Simulation summary

- Nb8Fe (001) surface (Fmmm), thickness t = 13.6 Å: HSE06 density of states within about 0.2 eV of the Fermi level 0.857 states/eV per atom
- Pt2GeSn (001) surface (Pmmn), thickness t = 13.7 Å: PBEsol density of states within about 0.2 eV of the Fermi level 0.376 states/eV per atom